Br₆CsMnY (space group P312, trigonal), (11-20)-oriented surface, slab thickness = 3.5 Å by DFT-PBEsol => net moment 0.56 μB/atom
double perovskite CuIrO₆Sr₂ by DFT (LDA) (remark: not the ground state) => net moment 0.15 μB/atom
Br₆CrCs₂K (space group Fm-3m, cubic), (110)-oriented surface, slab thickness = 7.9 Å by DFT-r2SCAN => net moment 0.30 μB/atom
IrF4 (space group Fdd2), (100) surface, 7.0 Å film by HISS => net moment 0.47 μB/atom
O₈RuSr₄Ti (space group Cmmm, orthorhombic) by DFT-PBEsol => net moment 0.14 μB/atom
KSr2RuO5 (space group Immm) by HISS (remark: not the ground state) => net moment 0.33 μB/atom
CeCoSb2 (space group P4/nmm), (100) surface, 8.6 Å film by DFT-PBEsol => net moment 0.00 μB/atom
Ni7Zn3 (space group C2/m) by HSE12s (remark: doubtful: the run may have ended in a false, metastable or unconverged electronic or spin state) => net moment 0.56 μB/atom
CoSi₂Y₂ (space group C2/m, monoclinic) by DFT-HSE06 => net moment 0.34 μB/atom
AuCrTe₂ (space group R-3m, rhombohedral) by r2SCAN+rVV10 => net moment 0.75 μB/atom
Fe4Pt2Pd3 (space group C2/m), (001) surface, 15.3 Å film by r2SCAN+rVV10 => net moment 1.63 μB/atom
Fe₅Ni₂PdPt₂ (space group Pmmm, orthorhombic), (110)-oriented surface, slab thickness = 6.4 Å by DFT-PBEsol => net moment 1.70 μB/atom
Co₂MnTa (space group Fm-3m, cubic), (110)-oriented surface, slab thickness = 6.2 Å by DFT-HSE06 => net moment 1.55 μB/atom
Hf₂Se₃Te₃V (space group Cm, monoclinic), two-dimensional (2D) nanosheet, 1L by rVV10 => net moment 0.16 μB/atom
MnBr₂ (manganous bromide) (space group P6₃mc, hexagonal), two-dimensional (2D) nanosheet, layer count 3 by DFT (LDA) => net moment 1.67 μB/atom
Rb2P2MnS6 (space group P21/c), (010) surface, 12.2 Å film by DFT-HSE06 => net moment 0.45 μB/atom
Eu₂IP (space group R-3m, rhombohedral), (11-20)-oriented surface, slab thickness = 4.3 Å by DFT-HSE06 => net moment 3.50 μB/atom
Fe₃RuTa₂ (space group P6₃/mmc, hexagonal) by DFT-HSE06 => net moment 1.51 μB/atom
Fe₂Ni₃V (space group P4/mmm, tetragonal) by optPBE-vdW => net moment 1.03 μB/atom
NiO₅Ti₂ (space group Cmcm, orthorhombic) by LDA+U => net moment 0.25 μB/atom
Fe₃Al (triiron aluminide) (space group P6₃/mmc, hexagonal), (10-11)-oriented surface, slab thickness = 9.0 Å by MGGAC => net moment 2.01 μB/atom
Co₄Ga₃Ge (space group P4/mmm, tetragonal), (110)-oriented surface, slab thickness = 4.0 Å by DFT-HSE06 => net moment 0.83 μB/atom
CoCuNiTi (space group P4mm, tetragonal), (110)-oriented surface, slab thickness = 8.4 Å by DFT-r2SCAN => net moment 0.17 μB/atom
Ni₄Pd₂Pt (space group R3m, rhombohedral) by r2SCAN+rVV10 => net moment 0.61 μB/atom
Co₂Ni₇ (space group P-31m, trigonal), (11-20)-oriented surface, slab thickness = 6.4 Å by DFT-PBEsol => net moment 0.91 μB/atom
Fe₄ScSi₂ (space group P4₂/mnm, tetragonal), (001)-oriented surface, slab thickness = 9.3 Å by DFT-r2SCAN => net moment 1.21 μB/atom
Fe9PtPd2 (space group P-3m1), (0001) surface, 12.7 Å film by DFT-PBEsol => net moment 2.12 μB/atom
O₃VZn (space group Cmcm, orthorhombic) by BEEF-vdW => net moment 0.20 μB/atom
CaCu₃O₁₂Si₄ (space group Im-3, cubic) by B3LYP => net moment 0.15 μB/atom
HfTi2Se, (110) film, about 10 Å thick (on the ordered crystal's own axes), with Mn for the outermost Ti by DFT-r2SCAN (remark: doubtful) => net moment 0.49 μB/atom
Ti2Co3Al (space group Cmmm), (100) surface, 6.2 Å film by DFT-PBEsol => net moment 0.00 μB/atom
Pt₃S₂Se₆V (space group Pm, monoclinic), two-dimensional (2D) nanosheet, 1L by HSE12s => net moment 0.08 μB/atom